Calculated properties

Zn3Mg3Se5Te (P3m1, No. 156) by r2SCAN0 -> calculated direct gap Eg,dir 2.541 eV
BaAuIn (P-6m2, No. 187), same cell size and shape as BaPdIn by PBEsol -> DOS within ~0.2 eV of EF 0.632 states/eV per atom, mean magnitude of the group velocity on the Fermi surface 5.513 10⁵ m/s, ħω_p (directional average) 4.713 eV, ωp (basal plane) 4.872 eV, Drude plasma energy ħω_p along the c axis 4.380 eV, product of resistivity and electron mean free path, averaged over directions 15.11 10⁻¹⁶ Ω m²
TiRhAu (C2/c) by r2SCAN -> average distance from the Au site to its 12 nearest neighbors 2.823 Å
Li3Pb (Fm-3m, No. 225), at 3 gigapascals by HSE06 -> calculated VBM–CBM gap 0.00 eV
Sr2Zn2In2Al3Ga (C2, No. 5) by r2SCAN -> volumetric mass density 5.059 g/cm^3, average nearest-neighbor distance 2.771 Å, lattice parameter a 6.249 Å, b-axis lattice constant 11.54 Å, length of lattice vector c 6.245 Å, ∠(a, c) of the conventional cell 90.44 °
Au2Ga2Te3Se (C2, No. 5), -1.2% (001) biaxial strain by r2SCAN -> longest Te–neighbour distance in the first coordination sphere 2.729 Å, lattice strain perpendicular to the (001) planes 1.293 %
Y2Sc2InN5 (R3m) by r2SCAN -> electron effective mass 0.38 m_0
PtPdAl2 (Fm-3m, No. 225) by PBEsol -> volume 14.2 Å³ per atom
titanium(IV) telluride (TiTe2) (I4/mmm, No. 139) by r2SCAN+rVV10 (remark: without LO-TO splitting) -> maximum zone-center phonon frequency (no LO-TO splitting) 198 cm^-1
SrKTlO2 (C2/m, No. 12) by GW (G0W0 from PBEsol) -> calculated VBM–CBM gap 2.97 eV
Zn2BrCl3 (Fmm2, No. 42) by r2SCAN+D3(BJ) -> maximum zone-centre vibrational frequency of the computational cell 304.6 cm^-1, energy relative to the composition-weighted average of ZnCl2 and ZnBr2 in their P42/nmc forms 2.975 meV atom⁻¹
Sc4Co (I4/m), +1% biaxial strain in the (100) plane by BLYP -> calculated VBM–CBM gap 0.00 eV
YCuSnSe2S (Cc, No. 9), -1.2% (100) biaxial strain by GW (G0W0 from r2SCAN) -> calculated VBM–CBM gap 1.81 eV
TaPO5 (P4/nmm, No. 129) by PBEsol -> formation energy from the elements -2.63 eV atom⁻¹
monoclinic tungstia (P21/c, No. 14) by HSE06 -> calculated direct gap Eg,dir 2.674 eV; vs experimental value: smallest direct gap 3.5 eV (direct optical gap, photoelectrochemical)
YCo2Ge2 (Fmmm, No. 69) by MS-PBEl -> DOS within ~0.4 eV of EF 0.536 states/eV per atom
Ti3Rh (Fm-3m) by MACE-MPA-0 (machine-learned potential) (remark: not the ground state; without LO-TO splitting) -> maximum zone-center phonon frequency (no LO-TO splitting) 207 cm^-1
MgCdSSe (P3m1, No. 156), +2% (0001) biaxial strain by r2SCAN -> lattice strain perpendicular to the (0001) planes -1.881 %
In3Al3P2Sb4 (P3m1), on the lattice of Ga3Al3P2Sb4 by PBEsol -> calculated VBM–CBM gap 0.00 eV
GaInNAs (Pmn21), -3% biaxial strain in the (001) plane, other dimensions held by PBEsol -> calculated VBM–CBM gap 0.00 eV
Zr2PtS6 (P-3m1, No. 164), under uniaxial strain of +2% in the [1-100] direction by rVV10 (remark: without LO-TO splitting) -> maximum zone-center phonon frequency (no LO-TO splitting) 332 cm^-1
Ba2Bi2O2S3 (C2/m, No. 12), -0.75% (100) biaxial strain by optB88-vdW -> volume 25.5 Å³ per atom
TaMo5Ir2 (P-4m2, No. 115) by MACE-MPA-0 (machine-learned potential) -> bulk modulus B0 256 GPa
RhPtZnCd (Pmmm, No. 47) by r2SCAN -> volume 15.3 Å³ per atom
In4As2NP (Cm), +1% uniaxial strain along [001] by r2SCAN (remark: without LO-TO splitting) -> maximum zone-center phonon frequency (no LO-TO splitting) 454 cm^-1
VPd2Au (P4/mmm), -0.75% uniaxial strain along [100] by r2SCAN (remark: without LO-TO splitting) -> maximum zone-center phonon frequency (no LO-TO splitting) 279 cm^-1
Sr2NaLaIr (P4/mmm, No. 123) by r2SCAN-L -> formation energy from the elements -0.28 eV atom⁻¹
Cs2HgCl (Cmcm, No. 63) by PBEsol (remark: without LO-TO splitting) -> maximum zone-center phonon frequency (no LO-TO splitting) 117 cm^-1
Ca2Mg2AsS2Cl (Imm2, No. 44) by AM05 -> calculated VBM–CBM gap 1.73 eV
B2PBi (R3m), on the lattice of B2PSb by PBEsol -> DOS within ~0.2 eV of EF 0.062 states/eV per atom
SrRh2B2N (I4/mmm, No. 139) by HSE06 -> bulk modulus B0 189 GPa
Ge3Si7 (R3m, No. 160), +0.75% (0001) biaxial strain by MACE-MPA-0 (machine-learned potential) -> volume 21.4 Å³ per atom